## ScAl5N6 (R3), +3% biaxial strain in the (11-20) plane, other dimensions held
PET-OMAD-S (machine-learned potential) results
total energy per atom referenced to zero strain: 23.62 meV/atom
avg. in-plane stress (+ = tension): 10.94 GPa